compound  symmetry  theory  magnetization M [μB/atom]
half-Heusler TiPtGe  F-43m  r²SCAN  0.0